First-principles data

## Na2YBiSb in P4/nmm
PBE results
computed E_gap: 0.00 eV

## cubic cesium lead bromide in Pm-3m
GW (G0W0 from PBE) results
computed E_gap: 2.73 eV

## SrPbPI in Pmm2
PBE+D3(BJ) results
remark: doubtful: the gap is so narrow that the bands may be crossed or inverted
computed E_gap: 0.12 eV

## ordered MgI1.25Br0.75, two-dimensional (2D) nanosheet, biaxial in-plane strain ε = +4.5%
PBE results
computed E_gap: 3.74 eV

## Ga2SeTe2, two-dimensional (2D) nanosheet, cell parameters taken from Sc2SeTe2
LDA results
computed E_gap: 0.00 eV

## zinc blende gallium phosphide
PBE results
computed E_gap: 1.59 eV
experimental value: band gap 2.3 eV (zinc-blende, indirect)

## Ba2Bi in I4/mmm, -1% biaxial strain in the (001) plane
PBE results
computed E_gap: 0.00 eV

## Sc6YN7 in R-3m
WC results
computed E_gap: 0.00 eV